1. non-crystalline Al$_2$O$_3$ layer over a non-crystalline InGaZnO$_4$ underlayer, O atom (bonded to 1 Ga at 1.92 Å, 2 Zn at 1.99 to 2.17 Å and 1 In at 2.29 Å; 2.4 Å from the defect's centre; 5.0 Å into the amorphous InGaZnO4 from the interface) at an O vacancy (charge +2; 6.4 Å into the amorphous InGaZnO4 from the interface) in a stack: r2SCAN ΔSCF on HSE06 geometries (remark: atoms' shifts narrowly missed their lab check; one small model of the interface; includes a wider rearrangement of the stack; atoms move off their sites; the defect has rebonded away from its first site) ΔBE (O 1s, same atom, with defect minus without) 1.16 eV
2. As-doped 2H-MoS$_2$ (P63/mmc, 6.25% of S sites substituted, 2.3×10²¹ cm⁻³), layered bulk, neutral dopants in a periodic supercell, undoped r2SCAN+rVV10 lattice parameters, without SOC: HSE06 on r2SCAN+rVV10 geometries (remark: not checked against measurements; the band is ill-defined at some k-points) Bloch spectral weight of the unfolded band at the Fermi level E$_F$ 64 %, As contribution to the band at the Fermi level 8.0 %, band weight on replaced host atom (undoped, at FS) 2.4 %